compound & symmetry & case & method & remark & volume [Å3/atom] \\
\hline
SrCu$_2$O$_2$ & #141 & +2% [001] uniaxial strain & rigid-ion Morse (force field) & doubtful: it relaxed to a cell whose proportions differ from the given one's by over 8% & 13.7 \\